First-principles data

Hf(NO3)4 adsorbed on a full inhibitor layer of bis(dimethylamino)dimethylsilane (bound by SiMe2(NMe2)2 + H* → SiC4H12N* + C2H7N; 1.7 per nm²) on a-HfO2 with a surface OH coverage of 6.7 per nm² (1.19 nm² of surface per supercell) was studied in r2SCAN+rVV10 (remark: one patch of a glass that a learned potential made), where its nearest-neighbour distance from the molecule's O to inhibitor H equals 2.36 Å, its elevation of the precursor's Hf above the highest non-hydrogen atom of the undisturbed layer equals 0.5 Å and its Bader charge of the adsorbate equals -0.05 e.
Within r2SCAN+rVV10, dicarbonyl(methylcyclopentadienyl)(nitrosyl)molybdenum adsorbed on a full inhibitor layer of aniline (bound by aniline → C6H6N* + ½ H2; 4.5 per nm²), less one molecule per cell, on clean TiN(100) (1.78 nm² of surface per supercell) (remark: its electronic state is in doubt) is found to have a nearest-neighbour distance from the molecule's O to inhibitor H of 2.51 Å, an elevation of the precursor's Mo above the highest non-hydrogen atom of the undisturbed layer of 2.2 Å and a Bader charge of the adsorbate of -0.03 e.